DFT results

With HSE06 hybrid DFT, we obtain for Ni incorporated on the Ge sublattice in rutile germanium oxide [P4_2/mnm, No. 136] (charge -2, spin 1, about D2h symmetry, nucleus: Ge with 6 O at 1.81 to 1.96 Å, 3.39 Å from the atom with the most spin, mean of 4 alike) a quadrupole coupling eQVzz/h of ⁷³Ge of -12.4 MHz, a field-gradient asymmetry η of 0.60, a net spin on the atom (in its Voronoi cell) of 0.002 electrons, a net s spin on the atom (in its PAW sphere) of 0.001 electrons and a net p spin on the atom (in its PAW sphere) of 0.001 electrons.